First-principles data

We ran derived from HSE06, and from a hydrogen-like model (on r2SCAN+rVV10's band mass), and from the study of a defect (r2SCAN+rVV10, against HSE06's band edges) on Zn-site Al in orthorhombic ordered Cd0.2Zn0.8Te0.8Se0.2 [Imm2] and found that its formation energy of the ionised aluminum dopant for a Fermi level at the conduction band edge is 1.27 eV.